| crystal | space group | case | method | electronic density of states near the Fermi level (within about 0.4 eV) [states/eV per atom] |
|---|---|---|---|---|
| La<sub>8</sub>As<sub>5</sub>P | I-4 | - | MS0 | 0.824 |
| Ca<sub>3</sub>Pt<sub>2</sub>Ga<sub>4</sub> | C2/m | Co substitutional on Pt, 1 out of 6 | HSE | 0.415 |
| Au<sub>7</sub>AgGa<sub>2</sub>Sb<sub>2</sub> | I4/mmm | neutral Au vacancy defect (10-fold site), 24-atom simulation cell | GGA-PBEsol | 0.387 |
| YIrSi3 | I4mm | Ga substituting for Si (5-fold site), 1 in 15 | r²SCAN+D3(BJ)+SOC | 0.256 |
| PtAu5Cu6 | Immm | neutral Cu vacancy (next to 7 Au, 4 Cu and 1 Pt), 36-atom cell | HSE | 0.196 |
| HfTi<sub>2</sub>NbN<sub>4</sub> | P4mm | - | BEEF-vdW | 0.427 |
| Mg<sub>3</sub>Zr<sub>2</sub>TaZn<sub>3</sub>Sn<sub>3</sub> | P-1 | - | DFT-LDA | 0.449 |
| BaTaRuAs<sub>2</sub> | I-4m2 | Sn substitutional on As, 1 out of 10 | BEEF-vdW | 0.535 |